Computed values

r2SCAN predicts that Hf2CuGa3 (space group Cm) has a formation energy per atom of -0.49 eV per atom.
r2SCAN+rVV10 predicts that AgSbSe$_{3}$ (space group C2/m, no. 12) has a formation energy per atom of -0.13 eV per atom.
r2SCAN+rVV10 gives defect chalcopyrite mercury indium selenide a formation energy per atom of -0.57 eV per atom.
r2SCAN predicts that ZnCuAgSiTe$_{4}$ (space group I-4, no. 82) has a formation energy per atom of -0.23 eV per atom.